Computed values

amorphous Zr70Al22Si8 / DFT-r2SCAN (remark: a learned potential made the glass) / ρ: 5.710 g/cm^3 / mean coordination number: 12.1 / average bond length: 3.093 Å / formation energy E_f: -0.262 eV/atom
glassy In25Hf7.6W3.6O63.7 / r2SCAN+rVV10 (remark: a learned potential made the glass) / ρ: 7.458 g/cm^3 / Young's modulus E: 108 GPa / average coordination number of the cations: 5.80 / average bond length: 2.114 Å / formation energy E_f: -2.29 eV/atom
melt-quenched amorphous cobalt-niobium-silicon-boron (58 at.% Co, 16 at.% Nb, 16 at.% Si and 10 at.% B) / DFT-r2SCAN (remark: a learned potential made the glass) / ρ: 7.899 g/cm^3 / mean coordination number: 12.0 / average bond length: 2.530 Å / formation energy E_f: -0.138 eV/atom
glassy Zn23.7Ga11.2Sn8.2O56.9 / r2SCAN+rVV10 (remark: a learned potential made the glass) / ρ: 5.741 g/cm^3 / Young's modulus E: 105 GPa / average coordination number of the cations: 4.63 / average bond length: 1.985 Å / formation energy E_f: -1.74 eV/atom
glassy Ba14.1Ti11.8Hf7.2Si4.9O62 / r2SCAN+rVV10 (remark: a learned potential made the glass) / ρ: 5.215 g/cm^3 / Young's modulus E: 66.6 GPa / average coordination number of the cations: 6.05 / average bond length: 2.335 Å / formation energy E_f: -3.39 eV/atom
amorphous Zr88Y12 oxide / r2SCAN+rVV10 (remark: a learned potential made the glass) / ρ: 5.618 g/cm^3 / Young's modulus E: 145 GPa / average coordination number of the cations: 6.72 / average bond length: 2.162 Å / formation energy E_f: -3.70 eV/atom
glassy germanium-antimony-selenium-sulfur (8 at.% Ge, 25 at.% Sb, 36.9 at.% Se and 30.1 at.% S) / a learned potential / ρ: 4.296 g/cm^3 / atomic number density: 34.49 atoms/nm³
glassy La26Al14O60 / r2SCAN+rVV10 (remark: a learned potential made the glass) / ρ: 5.393 g/cm^3 / Young's modulus E: 87.4 GPa / average coordination number of the cations: 5.86 / average bond length: 2.311 Å / formation energy E_f: -3.56 eV/atom
amorphous Ge25As15Te60 / r2SCAN+rVV10 (remark: a learned potential made the glass) / ρ: 5.325 g/cm^3 / Young's modulus E: 20.9 GPa / mean coordination number: 2.69 / average bond length: 2.647 Å / formation energy E_f: 0.0709 eV/atom
glassy Hf26.7Y8O65.3 / r2SCAN+rVV10 (remark: a learned potential made the glass) / ρ: 8.460 g/cm^3 / Young's modulus E: 147 GPa / average coordination number of the cations: 6.39 / average bond length: 2.154 Å / formation energy E_f: -3.78 eV/atom
glassy arsenic-selenium (18 at.% As and 82 at.% Se) / a learned potential / ρ: 4.147 g/cm^3 / atomic number density: 31.92 atoms/nm³ / mean coordination number: 2.184
amorphous Co76B12P12 / DFT-r2SCAN (remark: a learned potential made the glass) / ρ: 8.098 g/cm^3 / mean coordination number: 12.0 / average bond length: 2.425 Å / formation energy E_f: -0.0584 eV/atom
glassy Si23.4Mg20.7O33N22.9 / r2SCAN+rVV10 (remark: a learned potential made the glass) / ρ: 2.899 g/cm^3 / Young's modulus E: 147 GPa / average coordination number of the cations: 4.37 / average bond length: 1.892 Å / formation energy E_f: -2.20 eV/atom
glassy Sn16.2Ga12.8Zn9.7O61.3 / r2SCAN+rVV10 (remark: a learned potential made the glass) / ρ: 6.058 g/cm^3 / Young's modulus E: 125 GPa / average coordination number of the cations: 5.14 / average bond length: 2.000 Å / formation energy E_f: -1.80 eV/atom
amorphous Ta76Ti24 oxide / r2SCAN+rVV10 (remark: a learned potential made the glass) / ρ: 6.909 g/cm^3 / Young's modulus E: 98.7 GPa / average coordination number of the cations: 5.63 / average bond length: 1.951 Å / formation energy E_f: -3.08 eV/atom
glassy Al23.5Zr9.3Si4.5O62.8 / r2SCAN+rVV10 (remark: a learned potential made the glass) / ρ: 3.708 g/cm^3 / Young's modulus E: 133 GPa / average coordination number of the cations: 4.94 / average bond length: 1.897 Å / formation energy E_f: -3.29 eV/atom